crystal  symmetry  case  functional  result  measured
CrCoB8  #10  -  DFT (r2SCAN)  density 4.51 g/cm³; energy above competing phases 34 meV/atom; cohesive energy 5.93 eV/atom; states at Fermi level 0.14 per eV per atom  -
LuNi3S4  #223  spin-restricted  DFT (r2SCAN)  density 6.25 g/cm³; cohesive energy 4.69 eV/atom; states at Fermi level 0.504 per eV per atom  -
zircon LuVO4  -  -  DFT (r2SCAN)  density 6.29 g/cm³; energy above competing phases -202 meV/atom; cohesive energy 6.64 eV/atom  density 6.266 g/cm³ (zircon-type, single crystal, 296 K, X-ray density, single-crystal X-ray diffraction)
K3Ag3Sb2  #166  -  r2SCAN+rVV10  density 4.72 g/cm³; energy above competing phases -15 meV/atom; cohesive energy 2.63 eV/atom  -